Calculated properties

Al4As3P (space group P3m1) | PBEsol (remark: without LO-TO splitting) | highest-frequency Γ mode without LO–TO splitting: 428 cm⁻¹
TaPd₃ (space group Pm3̄m, #221) | rev-vdW-DF2 (remark: without LO-TO splitting) | highest-frequency Γ mode without LO–TO splitting: 207 cm⁻¹
Cu7Zn (space group P2/m) | GFN1-xTB (tight binding) (remark: without LO-TO splitting) | highest-frequency Γ mode without LO–TO splitting: 159 cm⁻¹
Sn₂SSe (space group Pmn2₁, #31) | r²SCAN+rVV10 (remark: without LO-TO splitting) | highest-frequency Γ mode without LO–TO splitting: 265 cm⁻¹
Pb₂SnTiO₆ (space group Amm2, #38) | MACE-MPA-0 (machine-learned potential) (remark: without LO-TO splitting) | highest-frequency Γ mode without LO–TO splitting: 736 cm⁻¹
AsSbCl₃I₃ (space group P3, #143) | MACE-MPA-0+D3(BJ) (machine-learned potential) (remark: without LO-TO splitting) | highest-frequency Γ mode without LO–TO splitting: 293 cm⁻¹
Ni₃Pd (space group P3̄m1, #164) | EAM (force field) (remark: without LO-TO splitting) | highest-frequency Γ mode without LO–TO splitting: 302 cm⁻¹
Th₂Ag (space group I4/mcm, #140), at the lattice parameters of Th₂In | PBEsol (remark: without LO-TO splitting) | highest-frequency Γ mode without LO–TO splitting: 125 cm⁻¹
Li₃Ag₅O₄ (space group C2/m, #12) | PBEsol (remark: without LO-TO splitting) | highest-frequency Γ mode without LO–TO splitting: 851 cm⁻¹
titanium(IV) selenide (TiSe₂), nanosheet | LDA (remark: without LO-TO splitting) | highest-frequency Γ mode without LO–TO splitting: 297 cm⁻¹
magnesium tin nitride (MgSnN₂) (space group P3m1, #156), at 10 gigapascals | PBEsol (remark: without LO-TO splitting) | highest-frequency Γ mode without LO–TO splitting: 695 cm⁻¹
strontium metagermanate (SrGeO₃) (space group R32, #155), at 15 gigapascals | MACE-MPA-0 (machine-learned potential) (remark: without LO-TO splitting) | highest-frequency Γ mode without LO–TO splitting: 785 cm⁻¹